Simulation summary

- clean TiN(100), reaction Hf(MeCp)2Me(OMe) → Hf(MeCp)2Me* + OMe* (Hf(MeCp)2Me(OMe) = methoxo(methyl)bis(methylcyclopentadienyl)hafnium), 1.16 nm² cell: r2SCAN+rVV10 Bader atomic charge of the Ti atom taking part in the reaction, at the transition state 1.90 e, Bader atomic charge of the Hf atom taking part in the reaction, at the transition state 2.12 e, Bader atomic charge of the O atom taking part in the reaction, at the transition state -1.22 e